DFT results

When C diffusion along the coincidence interface of Ir(111) with N-terminated wurtzite AlN(000-1) (matched at 4:3 surface cells, rotated by 30°, AlN strained by 1% and 1%) is calculated with RPBE (remark: the same calculation in r2SCAN missed its lab check; an idealized interface), the E_segr vs the solute in its ground-state site in bulk Ir (<0 = bound) is -1.45 eV. We ran RPBE on interstitial O at the Σ27 35.4° asymmetric GB (1 -4 1)/(-11 -4 5) in fcc Ir (site 16 of 123, sorted from most to least stable with an ML potential, 1.06 solute atoms nm⁻²) (remark: not checked against measurements; the solute changed the boundary's structure) and found that its segregation energy, E_seg = E(segregated) − E(most stable site in bulk Ir) is -1.40 eV. When S diffusion along the coincidence interface of Ir(111) with two sheets of graphene (lattice-matched at 13:16 surface cells with a 13.9° twist, mismatch strain of -0.5% and -0.5% taken up by graphene) is calculated with r²SCAN+rVV10 (remark: the same calculation in r2SCAN missed its lab check; an idealized interface), the E_segr vs the solute in its ground-state site in bulk Ir (<0 = bound) is -3.58 eV.